Computed values

Bi₂Li₁₁I₅ (space group #160) by r2SCAN+rVV10 => net magnetic moment μ 0.00 μB/atom
CrLiSe (space group #129) by r2SCAN => net magnetic moment μ 0.00 μB/atom
Rb2NaFeF6 (space group Fm-3m) by r2SCAN => net magnetic moment μ 0.00 μB/atom
Pb₂IF₃ (space group #164) by PBE => net magnetic moment μ 0.00 μB/atom
Pa4VSeS4 (space group R3m) by r2SCAN (remark: the magnetic order is undecided) => net magnetic moment μ 0.11 μB/atom
CuAgSe (space group #129) by r2SCAN => net magnetic moment μ 0.00 μB/atom
NaCrTiO4 (space group Pmma) by r2SCAN => net magnetic moment μ 0.00 μB/atom
Zn₂CaP₂ (space group #164) by r2SCANh => net magnetic moment μ 0.00 μB/atom
W₅V₅Ge₂C₈ (space group #160) by r2SCAN => net magnetic moment μ 0.00 μB/atom
Rb5AuSn4 (space group Cc) by r2SCAN => net magnetic moment μ 0.00 μB/atom
Hg₂Cu₄Na₂S₅ (space group #42) by r2SCAN => net magnetic moment μ 0.00 μB/atom
MoMnCsCl₆ (space group #216) by PBE => net magnetic moment μ 0.00 μB/atom
rutile-type MnF₂ by PBE => net magnetic moment μ 0.00 μB/atom
Ni6GaSn (space group P-6m2) by r2SCAN+rVV10 (remark: the magnetic order is undecided) => net magnetic moment μ 0.05 μB/atom
Rh₅Fe₄ (space group #123) by r2SCAN => net magnetic moment μ 2.07 μB/atom
VCs₃CO₈ (space group #8) by PBE => net magnetic moment μ 0.00 μB/atom
PtYSi₃ (space group #65) by r2SCAN => net magnetic moment μ 0.00 μB/atom
Mo₂Nb₂GdH₄ (space group #139) by r2SCAN => net magnetic moment μ 0.78 μB/atom
Rh₂AlFeO₆ (space group #187) by PBE+U => net magnetic moment μ 0.00 μB/atom
Al₃Ni₂Co₂Fe (space group #224) by r2SCAN => net magnetic moment μ 0.87 μB/atom
Al₂SiO₂N₂ (space group #10) by r2SCAN => net magnetic moment μ 0.00 μB/atom
VIrSr₂O₆ (space group #225) by r2SCAN => net magnetic moment μ 0.00 μB/atom
CoBeP (space group Pnma) by r2SCAN => net magnetic moment μ 0.08 μB/atom
NdKGeS₄ (space group #4) by HSEsol (remark: 4f moments left out) => net magnetic moment μ 0.00 μB/atom
ZnP2O6 (space group Aea2) by r2SCAN => net magnetic moment μ 0.00 μB/atom
MoF₃ (space group #204) by r2SCAN => net magnetic moment μ 0.00 μB/atom
ilmenite TiCdO₃ (space group #148) by r2SCAN+rVV10 => net magnetic moment μ 0.00 μB/atom
VGa3 (space group C2/m) by r2SCAN => net magnetic moment μ 0.00 μB/atom
CaIr2O6 (space group P-31m) by PBE => net magnetic moment μ 0.00 μB/atom
Ni₃Ca (space group #166) by r2SCAN => net magnetic moment μ 0.26 μB/atom
NbKSe₃ (space group #36) by HSE06 => net magnetic moment μ 0.00 μB/atom
PtThSi (space group #194) by r2SCAN => net magnetic moment μ 0.00 μB/atom